Computed values

Sn₂TiS₃Se₃ [P3m1], pressurized to 1 GPa | r2SCAN+rVV10 | lowest zone-centre optic mode frequency (negative when imaginary): 24.38 1/cm
Y₂FeZnC [P4/mmm], uniaxial strain ε = +3.6% along [110] | DFT-PBEsol | lowest zone-centre optic mode frequency (negative when imaginary): 32.59 1/cm
La₂PdSn₃ [Cm] | DFT-PBEsol | lowest zone-centre optic mode frequency (negative when imaginary): 55.59 1/cm
In2GaP2As [I-4m2] | DFT (r2SCAN) | lowest zone-centre optic mode frequency (negative when imaginary): 55.01 1/cm | average lattice thermal conductivity at room temperature: 22.77 W/mK | lattice thermal conductivity perpendicular to the c axis at room temperature: 25.25 W/mK | directionally averaged lattice thermal conductivity at room temperature without isotope scattering: 22.99 W/mK
LaRh₂Si₂N [I4/mmm] | HISS | lowest zone-centre optic mode frequency (negative when imaginary): 111.8 1/cm
MnGaP₂O₈ [C2], constrained to the AlGaP₂O₈ lattice | DFT-PBEsol | lowest zone-centre optic mode frequency (negative when imaginary): 58.85 1/cm
Li₃NbO₄ [I4/mmm], pressurized to 6 GPa | DFT-PBEsol | lowest zone-centre optic mode frequency (negative when imaginary): 17.31 1/cm
HgCd₂S₂Se [R3m] | PET-OMAD-S (machine-learned potential) | lowest zone-centre optic mode frequency (negative when imaginary): 26.04 1/cm
Ti2VIr2CuGa2 [P-4m2] | DFT-PBEsol | lowest zone-centre optic mode frequency (negative when imaginary): 80.74 1/cm
La6N4TeS [C2/m] | DFT-PBEsol | lowest zone-centre optic mode frequency (negative when imaginary): 67.13 1/cm
CdHg₂Mg₂Te₅ [R3m] | DFT (r2SCAN) | lowest zone-centre optic mode frequency (negative when imaginary): 17.56 1/cm
Zr3Ta2AlC2 [P3m1] | SevenNet-0 (machine-learned potential) | lowest zone-centre optic mode frequency (negative when imaginary): 39.95 1/cm
NO₂ [P1̄] | HSE06+D3 | lowest zone-centre optic mode frequency (negative when imaginary): 63.48 1/cm
In₅PAs₄ [I4̄m2] | PET-OMAD-S (machine-learned potential) | lowest zone-centre optic mode frequency (negative when imaginary): 43.40 1/cm | average lattice thermal conductivity at room temperature: 17.21 W/mK | lattice thermal conductivity perpendicular to the c axis at room temperature: 19.12 W/mK | directionally averaged lattice thermal conductivity at room temperature without isotope scattering: 17.24 W/mK; vs measured: InAs0.8P0.2 (alloy, F-43m): thermal conductivity 0.15 W/(cm K) (polycrystal, 300 K, melt-grown)
KAuC₂ [P4/mmm] | DFT-PBEsol | lowest zone-centre optic mode frequency (negative when imaginary): 43.51 1/cm | orientationally averaged electronic relative permittivity εr,∞: 4.285 | zero-frequency electronic refractive index (directional average): 2.070
B2 MnPd [Pm-3m], -2% biaxial strain in the (110) plane | PET-OMat-S (machine-learned potential) (remark: not the ground state) | lowest zone-centre optic mode frequency (negative when imaginary): 189.6 1/cm